Simulation summary

Compound & Space group & System & Method & Remark & Result \\
\hline
gas-phase reaction CF3Cl → CF2Cl + F & - & - & r2SCAN-D4//PBE0-D3(BJ) & - & bond-breaking enthalpy at 298 K 495.6 kJ mol⁻¹ \\
surface reaction cyclo[CCCCHCH]* → CCHCHCC* over the Al/Ir-terminated (110) plane of IrAl & - & - & harmonic transition-state theory on r2SCAN+rVV10//rev-vdW-DF2 & the same calculation in rev-vdW-DF2 missed its lab check on barriers & log10(k$_{f}$/s⁻¹) at 200 °C 4.9; log10(k$_{f}$/s⁻¹) at 300 °C 6.4; log10(k$_{f}$/s⁻¹) at 400 °C 7.5; log10 k$_{r}$ (s⁻¹) for the reverse reaction at 300 °C -2.0 \\
Σ5 (001) twist grain boundary in CsCl-type NiAl & - & - & DFT-r2SCAN & not checked against measurements & work of separation per unit area 3.83 J/m^2 \\
the gas-phase dissociative electron attachment e⁻ + PdO(OH) → PdO⁻ + OH & - & - & r2SCAN-D4//ωB97X-D3(BJ) & not checked against measurements & reaction threshold energy from thermochemistry at 0 K 1.32 eV \\
Al$_{2}$O$_{3}$ & R-3c & corundum lattice, compressive loading in the [0001] direction, remaining stresses relaxed to zero & DFT-r2SCAN & past the first instability in r2SCAN & transverse strain along [2-1-10] at 24% compressive strain 7.2 %; transverse strain along [2-1-10] at 26% compressive strain 8.0 %; transverse strain along [2-1-10] at 28% compressive strain 9.0 %; transverse strain along [2-1-10] at 30% compressive strain 9.8 % \\
C54 TiSi2 & Fddd & Ge migration by the vacancy mechanism, path: the lowest for long-range travel along one line, on Ti's site, paired with a vacancy of Ti & DFT-PBEsol & a rival form or path lies close; not checked against measurements & minimum eigenvalue of ΔP$_{ij}$ = P$_{ij}$(saddle) − ⟨P$_{ij}$(ground state)⟩, averaged over orientations, P being the elastic dipole tensor (positive for expansion) 6.6 eV; middle principal value of the elastic dipole difference between the transition state and the orientational average of the ground state, positive for expansion 13.0 eV; maximum eigenvalue of the elastic dipole difference P$_{saddle}$ − ⟨P$_{gs}$⟩, with ⟨ ⟩ the average over orientations (positive = expansive) 15.9 eV \\
reaction Rh(C2H4)2(Cp)* → Rh(C2H4)(Cp)* + C2H4* on Rh(111) precovered with 1.3 (Cp) per nm² & - & A = 1.57 nm² & rev-vdW-DF2 & this method missed its lab check on clean surfaces' barriers; any barrier to entering the layer is left out & transition-state energy referenced to the vapour-phase reactant -0.03 eV \\
single molybdenum atom on the ruthenium (0001) surface covered by a full monolayer of hydrogen at fcc hollow sites & - & - & r2SCAN+rVV10 & this method missed its lab check on metal adatoms; the adatom is metastable, as it's lower once it enters or rearranges the surface & adatom binding energy relative to the free atom (negative = bound) -2.726 eV \\
RhSi & Pnma & interstitial H, another low site, H next to 2 Rh and 2 Si, 1.55 Å from the nearest ideal Rh site & DFT-r2SCAN & - & net Bader charge of hydrogen -0.18 e; volume of the H atom's Bader basin 3.1 Å³ \\
GaN & - & H$_{\mathrm{i}}$, charge 0, spin 1/2, about C3v symmetry, nucleus: N with 4 Ga at 1.94 to 1.98 Å and 1 H at 2.14 Å, 2.14 Å from the atom with the most spin, mean of 3 alike & DFT-HSE06 & this charge is never the stable one & ¹⁴N A-tensor eigenvalue of smallest magnitude 14.8 MHz; intermediate-magnitude principal value of the ¹⁴N hyperfine tensor 14.8 MHz; largest-magnitude principal value of the ¹⁴N hyperfine tensor 24.7 MHz; part of the ¹⁴N hyperfine constant a$_{iso}$ due to core-electron spin polarization -2.92 MHz \\
tetragonal HfO$_{2}$ (P42/nmc) doped with nitrogen on 3.12% of the anion sites, charge-balanced by oxygen vacancies on 1.56% of the O sites & - & lattice-matched to the (111) plane of the polar phase at +2% biaxial strain, in its own lowest-energy orientation, Hf$_{32}$O$_{61}$N$_{2}$ supercell & DFT (LDA) & the same calculation in r2SCAN+rVV10 missed its lab check; the tetragonal cell is distorted, and is tetragonal only on average & mean static dielectric constant at fixed strain 26.8; clamped out-of-plane static dielectric constant, with the fourfold axis tilted about 55° from the normal 24.6; lowest principal clamped static permittivity ε^S 20.7; intermediate principal static κ at fixed strain 28.7; largest principal static dielectric constant at fixed strain 31.0 \\
bare Pt(111) & - & C atom (in C9H9O3Ru; bonded to 2 H, C and Ru; C-C 1.43 Å, C-Ru 2.18 Å) of the adsorbed product of the step Ru(dmbd)(CO)3 → C9H9O3Ru* + H* (Ru(dmbd)(CO)3 dissociates at a C-H bond of one of the diene's methyls; dmbd = 2,3-dimethylbutadiene), coverage 0.94 per nm² & PBEsol ΔSCF on r2SCAN+rVV10 geometries & not checked against measurements; the program warned about the relaxation's electronic state; the product may have lower forms; a charge-transfer final state, so the main line may lie higher & core-level C 1s binding-energy shift (relative to C bonded to 2 H, C and Ru in gaseous Ru(dmbd)(CO)3, after adding the adsorbate-free surface's work function) -0.09 eV \\
bare β-Si3N4(0001) & - & surface Si atom (bonded to 3 N, and to Cl of the adsorbate; 0.3 Å below the adsorbate-free surface's top heavy atom) beside reacted BCl3 (split into BCl2 (on N and Si) and Cl (on Si)), coverage 0.67 per nm² & r2SCAN+rVV10 & the surface is metastable, as it has a lower form; other products may be lower & min. Si-N bond distance 1.61 Å; longest Si–N bond 1.77 Å; Si(surface)-Cl(adsorbate) bond distance 2.32 Å \\
Sc-doped wurtzite GaN with Sc on 33.3% of cation sites, confined to alternate (0001) planes & - & monodomain state, Ga$_{32}$Sc$_{16}$N$_{48}$ cell at its equilibrium lattice parameters & DFT-r2SCAN & not checked against measurements & piezoelectric stress coefficient e$_{33}$ 1.22 C/m²; piezoelectric stress coefficient e$_{31}$ -0.40 C/m²; piezoelectric stress coefficient e$_{15}$ -0.28 C/m²; e$_{31}$,f -0.94 C/m² \\
the gas-phase dissociation RhS2⁺ (rearranged) → RhS⁺ + S & - & - & ωB97M-V//ωB97X-D3(BJ) & not checked against measurements; unsure, as CCSD(T) disagrees; a ground state's spin is unsure & D(0 K) 4.46 eV \\
monoclinic (P21/c) HfO2 with Ti on 3.12% of the cation sites & - & stress-free, one quasi-random Hf31TiO64 cell & r2SCAN+rVV10 & - & density (ρ) 10.052 g/cm³; effective IR-active phonon frequency 343 cm⁻¹ \\
adsorbed SiF$_{3}$N(CH$_{3}$)$_{2}$ on the silicon-terminated (210) surface of HfSi (indexed with b < c < a) & - & - & rev-vdW-DF2 & this method missed its lab check on binding energies & harmonic free energy of adsorption at 10 Pa and 200 °C 0.49 eV; harmonic free energy of adsorption at 10 Pa and 300 °C 0.77 eV; harmonic free energy of adsorption at 10 Pa and 400 °C 1.05 eV \\
melt-quenched amorphous InGaZnO$_{4}$ (quench rate 3 K/ps) & - & O atom (bonded to 1 In and 3 Zn at 1.93 to 2.17 Å), defect-free quenched configuration #8 & r2SCAN with semicore states & such values missed their lab check; a learned potential made the glass & electric quadrupole coupling constant C_Q of the O-17 nucleus -1.76 MHz \\
SiH2I2 adsorbed on Si-terminated hexagonal MoSi2(10-11) & - & - & rev-vdW-DF2 & - & change in zero-point vibrational energy (ZPVE) upon adsorption 0.01 eV; net QTAIM charge on the adsorbate 0.04 e; Δφ on adsorption at 1.07 nm² per adsorbate -0.39 eV; top harmonic vibrational frequency of the adsorbed species 2191 cm⁻¹ \\
the gas-phase dissociative ionization e⁻ + Al(tBu)Cl2 → Al(tBu)Cl + Cl⁺ + 2 e⁻ & - & - & r2SCAN-D4//ωB97X-D3(BJ) & not checked against measurements & reaction threshold energy from thermochemistry at 0 K 17.99 eV \\
Pca2_1 HfO$_{2}$ (111) slab in vacuum (5 cation layers) & - & polar axis c, in-plane lattice relaxed, with areas as cut, with 1 × (OH⁻ added on the positive face and H⁺ added on the negative face) per 45 Å² cell & one-shot HSE06 on r2SCAN+rVV10 orbitals and geometries & not checked against measurements; sensitive to the arrangement of H; the k-mesh can miss a band edge & IP of the P+ surface 7.22 eV; ionisation energy I of the surface with negative bound charge 7.18 eV; electron affinity χ of the positively poled surface 1.33 eV; electron affinity of the negative polar surface 1.29 eV; calculated bandgap (counting any surface states) 5.89 eV \\
Cu & Fm-3m & sheared along [11-2] on (111) with all other stress components relaxed to a constant 2 GPa hydrostatic tension, stress and strain in excess of their hydrostatic values & DFT-r2SCAN & - & τ$_{true}$(γ = 13.1%) 2.27 GPa; τ$_{true}$(γ = 14%) 2.27 GPa; τ$_{true}$(γ = 15.8%) 2.22 GPa; τ$_{true}$(γ = 17.5%) 2.12 GPa \\
rocksalt (RS) AlN supercell with substitutional doping of 4.17 Ca per 100 cations and 4.17 O per 100 anions & - & zero pressure, one Al$_{46}$Ca$_{2}$N$_{46}$O$_{2}$ SQS & DFT (LDA) & not checked against measurements & lattice parameter a 4.048 Å \\
(Al, F)-codoped Hf$_{0.5}$Zr$_{0.5}$O$_{2}$ in the antipolar Pbca structure (12.5% cation and 6.25% anion substitution, respectively) & - & zero pressure, one Hf$_{14}$Zr$_{14}$Al$_{4}$O$_{60}$F$_{4}$ SQS & DFT-PBEsol & not checked against measurements; a more distorted form of the stress-free polar phase is lower & energy relative to the polar orthorhombic Pca2_1 phase 11.4 meV per formula unit \\
gaseous GaCl(NH2)2⁺ & - & doublet, cation of: diamidochlorogallium & ωB97X-D3(BJ) & - & Hirshfeld charge on Ga 0.69 e; Hirshfeld charge on Cl -0.09 e; minimum q$_{Hirshfeld}$ among the NH₂ ligands -0.01 e; maximum Hirshfeld group charge q(NH2) of an individual amido ligand 0.41 e; integrated spin density on the Ga atom (Hirshfeld partitioning) 0.02; integrated spin density on the Cl atom (Hirshfeld partitioning) 0.00 \\
gas-phase ion-pair production with cation rearrangement (e⁻ + WH$_{2}$F → WH$_{2}$⁺ + F⁻ + e⁻) & - & - & ωB97M-V//ωB97X-D3(BJ) & not checked against measurements & reaction threshold energy from thermochemistry at 0 K 10.84 eV \\
substrate-free film of 6 cation layers cut parallel to (0001) from a wurtzite-type AlN crystal (P63mc) & - & 2×2 supercell, 2 Cl⁻ adsorbed on the positive surface and as many H⁺ on the negative surface per 33 Å² cell & HSE06 on r2SCAN+rVV10 geometries & this method missed its lab check; sensitive to the arrangement of H; the k-mesh can miss a band edge & bulk-referenced IP on the positive side of the polarization 6.78 eV; IP (bulk VBM, P⁻ surface) 7.88 eV \\
free-standing TiO$_{2}$(100) thin film (rutile, P42/mnm, 6 cation layers) & - & double-sided adsorption, 1 H$_{2}$O per side per (2×2) cell of 54 Å² & one-shot HSE06 on r2SCAN+rVV10 orbitals and geometries & not checked against measurements; sensitive to the arrangement of H; one-shot gaps come out too wide in this compound; the k-mesh can miss a band edge & electron affinity averaged over both surfaces 4.13 eV; calculated bandgap (counting any surface states) 4.15 eV \\
gas-phase DEA channel BCl(NH$_{2}$) + e⁻ → BCl⁻ + NH$_{2}$ & - & - & r2SCAN-D4//ωB97X-D3(BJ) & not checked against measurements & reaction threshold energy from thermochemistry at 0 K 4.12 eV \\
H-terminated Si(001)-(2×1) except at the reaction site & - & reaction Si2H6(g) → SiH3* + SiH3* (dissociative adsorption; SiH3 goes to the Si atom and SiH3 to the Ge atom) at the two atoms of one dimer (bare Si and bare Ge), surface supercell of 2.36 nm² & RPBE//r2SCAN+rVV10 & not checked against measurements & adsorption energy prior to reaction, negative for binding 0.25 eV; product energy referenced to the separated reactants -1.54 eV \\
amorphous SiO$_{2}$ with 4.1 OH/nm² & - & reaction O-H* + Mo(cht)(CO)3 → O-Mo(CO)3(cht·H)* (Mo(cht)(CO)3 = tricarbonyl(cycloheptatriene)molybdenum) at a full inhibitor layer of butylphosphonic acid (bound by BuPO3H2 + OH* → PC4H10O3* + H2O; 3.4 per nm²), lateral cell area 1.45 nm², under 10 Pa of gas & transition-state theory on HSE06-D3(BJ)//r2SCAN+rVV10 & not checked against measurements; an unconfirmed saddle; one patch of a glass that a learned potential made; the product can fall back, so it assumes a further step that takes 1 s; the slab has a lower form; with estimated vibrations & log10 of the net rate per site in s⁻¹ at 150 °C, ignoring competing reactions -31.4; log10 of the net rate per site in s⁻¹ at 250 °C, ignoring competing reactions -28.1; log10 of the net rate per site in s⁻¹ at 350 °C, ignoring competing reactions -25.9 \\
reaction Br$_{2}$ + InCl$_{2}$(AsH$_{2}$)(H$_{2}$O) → AsH$_{2}$Br + InBrCl$_{2}$(H$_{2}$O) in aqueous solution & - & 1 mol dm⁻³ in pure water, undissociated forms, no explicit solvent & LC-ωPBE-D3(BJ)/SMD//B3LYP-D4 & checked against only a few measurements & ΔG of reaction (25 °C) -194.2 kJ mol⁻¹ \\